{"compound": "CNH₂* dissociation to CNH* + H* on Si-terminated RhSi(011), a MnP-type structure indexed with b < a < c", "method": "r²SCAN+rVV10//rev-vdW-DF2", "remark": "the same calculation in rev-vdW-DF2 missed its lab check", "reaction barrier measured from the adsorbed reactant [eV]": 1.12}
{"compound": "CH₃C(CH₂)CH₂(ads) → CH₃C(CH)CH₂(ads) + H(ads) on Al₃Sc(111) with mixed Al/Sc termination", "method": "RPBE//rev-vdW-DF2", "reaction barrier measured from the adsorbed reactant [eV]": 1.01}
{"compound": "Al(CH₃)Cl₂* dissociation into AlCl₂* and CH₃* on Rh(111)", "method": "r²SCAN+rVV10//rev-vdW-DF2", "remark": "the same calculation in rev-vdW-DF2 missed its lab check; the slab's lower magnetic state isn't used", "reaction barrier measured from the adsorbed reactant [eV]": 0.02, "transition-state energy referenced to the vapor-phase reactant [eV]": -2.42}
{"compound": "BHCl₂(ads) → BCl₂(ads) + H(ads) on the Mo(110) surface", "method": "rev-vdW-DF2", "remark": "this method missed its lab check", "reaction barrier measured from the adsorbed reactant [eV]": 0.47, "transition-state energy referenced to the vapor-phase reactant [eV]": -1.93}
{"compound": "CH₃CH₂C(O)CHCHCHCH(ads) → CH₃CHC(O)CHCHCHCH(ads) + H(ads) on the Ir(111) surface", "method": "optB88-vdW//rev-vdW-DF2", "remark": "the same calculation in rev-vdW-DF2 missed its lab check", "reaction barrier measured from the adsorbed reactant [eV]": 0.61}
{"compound": "the reaction Ru(C6H6)(chd)* → Ru(cyclo[CH2CHCHCHCHCH])(C6H6)* + H* on Ru(10-15)", "system": "chd: 1,3-cyclohexadiene", "method": "r²SCAN+rVV10//rev-vdW-DF2", "remark": "the same calculation in rev-vdW-DF2 missed its lab check; DFT didn't follow the whole path", "reaction barrier measured from the adsorbed reactant [eV]": 0.41, "transition-state energy referenced to the vapor-phase reactant [eV]": -4.27}
{"compound": "decomposition of adsorbed MoOBr to adsorbed MoO and adsorbed Br on the silicon-terminated (101̄1) face of hexagonal MoSi₂", "method": "RPBE//rev-vdW-DF2", "remark": "the surface itself rearranges", "reaction barrier measured from the adsorbed reactant [eV]": 0.78}
{"compound": "Cl transfer from adsorbed SiBrCl to the Si/Ti-terminated C54-TiSi₂(131) surface (unit cell with a < b < c) to give SiBr* and Cl*", "method": "rev-vdW-DF2", "remark": "this method missed its lab check; the top lies below the separated reactants or products", "reaction barrier measured from the adsorbed reactant [eV]": 0.01}
{"compound": "cleavage of fluorine from surface-bound CCCC(CF₂)O, with CCCC(CF)O and F both staying adsorbed, on θ-CuAl₂(001) terminated by aluminum", "method": "rev-vdW-DF2", "remark": "this method missed its lab check", "reaction barrier measured from the adsorbed reactant [eV]": 0.41}
{"compound": "Al(CH₃)Br₂* → AlBr₂* + CH₃* on Al-terminated Al₃Ti(110)", "method": "RPBE//rev-vdW-DF2", "reaction barrier measured from the adsorbed reactant [eV]": 0.38, "transition-state energy referenced to the vapor-phase reactant [eV]": -0.61}
{"compound": "reaction Ni(CH2CHCH2)(Cp)* → Ni(CH2CHCH2)* + (Cp)* on Si-terminated NiSi2(111)", "method": "RPBE//rev-vdW-DF2", "remark": "DFT didn't follow the whole path", "reaction barrier measured from the adsorbed reactant [eV]": 0.46, "transition-state energy referenced to the vapor-phase reactant [eV]": 0.01}
{"compound": "reaction Mo((CH3)3CNH)(NH)* → Mo((CH3)3CNH2)N* on Mo/N-terminated β-Mo2N(001)", "method": "optB88-vdW//rev-vdW-DF2", "remark": "the same calculation in rev-vdW-DF2 missed its lab check", "reaction barrier measured from the adsorbed reactant [eV]": 2.37}